Computed values

PET-OMat-S+D3(BJ) (machine-learned potential) predicts that Mg3CdTi4N8 in P1, no. 1 (remark: doubtful: the cell and its end members may not have kept one structure) has an excess enthalpy over a mechanical mixture of Pna21 CdTiN2 and Pna21 MgTiN2 of 44.00 meV per atom.